Calculated properties

## alpha-Al2O3 [R-3c], N on O's site next to interstitial H, charge +1, spin 1/2, about C1 symmetry, nucleus: H with 1 N at 1.03 Å, part of the defect, 1.03 Å from the atom with the most spin
HSE06 results
¹H principal hyperfine coupling constant (smallest in magnitude): 5.44 MHz
¹H principal hyperfine coupling constant (intermediate in magnitude): -48.9 MHz
largest-magnitude principal value of the ¹H hyperfine tensor: -84.2 MHz

## aluminum nitride, $\mathrm{v_{Al}}$-$\mathrm{H_{i}}$ associate, charge -1, spin 1/2, about Cs symmetry, nucleus: H with 1 N at 1.03 Å, part of the defect, 2.65 Å from the atom with the most spin
HSE06 results
¹H principal hyperfine coupling constant (smallest in magnitude): -2.89 MHz
¹H principal hyperfine coupling constant (intermediate in magnitude): -3.33 MHz
largest-magnitude principal value of the ¹H hyperfine tensor: 8.54 MHz

## 3C-SiC [F-43m], vacancy of C next to interstitial H, 3C polytype, charge 0, spin 1/2, about C2v symmetry, nucleus: H with 2 Si at 1.63 to 1.66 Å, part of the defect, 1.63 Å from the atom with the most spin
HSE06 results
¹H principal hyperfine coupling constant (smallest in magnitude): -25.3 MHz
¹H principal hyperfine coupling constant (intermediate in magnitude): -95.0 MHz
largest-magnitude principal value of the ¹H hyperfine tensor: -95.6 MHz

## HZO [No. 7], $\mathrm{F_{O}}$-$\mathrm{H_{i}}$ associate, polar orthorhombic phase, Hf and Zr in alternate (001) planes, charge -1, spin 1/2, on the O site with 1 Hf and 2 Zr at a mean 2.11 Å, about C1 symmetry, nucleus: H with 2 Zr at 2.04 to 2.16 Å, 1 Hf at 2.05 Å, 1 F at 2.10 Å and 3 O at 2.24 to 2.32 Å, part of the defect, 2.16 Å from the atom with the most spin
HSE06 results
remark: this charge is never the stable one
¹H principal hyperfine coupling constant (smallest in magnitude): -9.60 MHz
¹H principal hyperfine coupling constant (intermediate in magnitude): -19.3 MHz
largest-magnitude principal value of the ¹H hyperfine tensor: -29.5 MHz